{"formula": "CO/ZrN(100), clean surface", "case": "molecular adsorption, coverage 0.73 nm⁻²", "xc": "vdW-DF2", "shortest C-Zr bond length between adsorbate and surface [Å]": 2.28}
{"formula": "trifluoroacetylacetone (enol) adsorbed on bare monoclinic ZrO2(-111)", "case": "molecular adsorption, coverage 0.75 nm⁻²", "xc": "r²SCAN+rVV10", "remark": "at best metastable, as a reacted form is lower in r2SCAN+rVV10", "shortest C-Zr bond length between adsorbate and surface [Å]": 2.75, "shortest O-Zr bond length between adsorbate and surface [Å]": 2.27, "shortest C-O bond length between adsorbate and surface [Å]": 1.38, "maximum change in C–C bond length upon adsorption [Å]": 0.160, "largest change in d(C–O) from the free to the adsorbed molecule [Å]": 0.132, "largest change in d(O–H) from the free to the adsorbed molecule [Å]": -0.015}